DFT results

formula & symmetry & theory & volume per atom [Å³/atom] \\
\hline
Zn2NF & Fddd, No. 70 & hybrid DFT (HSE06) & 11.2 \\
ScTi4Ir5 & P4/mmm, No. 123 & DFT (r2SCAN) & 15.2 \\
Hf4IrAu & P4/mmm & SevenNet-0 (machine-learned potential) & 19.7 \\
Sr2IrCo & R3m & DFT (PBEsol) & 29.5 \\
ordered HfPt6Al0.5Ga0.5 & I4/mmm, No. 139 & DFT (r2SCAN) & 15.5 \\
ordered InSb2O4Br0.5Cl0.5 & I4/mmm, No. 139 & optB88-vdW & 16.3 \\
Pd5Zn & P-62m, No. 189 & PET-MAD-S 1.6 (machine-learned potential) & 14.7 \\
NbCo4Ag & F-43m, No. 216 & DFT (PBEsol) & 12.1 \\
ordered ScFe2Si0.5Ge0.5C & Amm2, No. 38 & DFT (r2SCAN) & 12.3 \\
ordered Hf0.5Zr0.5STe & C2/m, No. 12 & rev-vdW-DF2 & 25.7 \\
Sr3In3SnGe2H3 & R3, No. 146 & PET-OMAD-S+D3(BJ) (machine-learned potential) & 20.9 \\
BaMn2C2 & I4/mmm, No. 139 & SevenNet-0 (machine-learned potential) & 14.5 \\
ordered Mg0.5Cd2.5La4Ge & I4/mmm, No. 139 & SG4 & 28.0 \\
TiRhP & F-43m, No. 216 & TPSS & 15.7 \\
ordered In0.25Al0.75As0.5Sb0.5 & Cm, No. 8 & PET-OMat-S (machine-learned potential) & 28.2 \\
V4Co4Ni & I4/mmm, No. 139 & PET-OMat-S (machine-learned potential) & 11.6 \\